First-principles data

We ran r²SCAN on Pt₂GdSi [Pnma] and found that its net magnetic moment μ is 1.8 Bohr magnetons per atom. We ran r2SCAN + SOC on CuBa₂NaH₆ [Fm3̄m] and found that its magnitude of the valence-band spin splitting is 0.00 meV, its valence-band linear Rashba/Dresselhaus spin-splitting coefficient is 0.00 eV Å, its conduction-electron spin splitting is 0.00 meV and its conduction band spin splitting parameter α_c is 0.00 eV Å.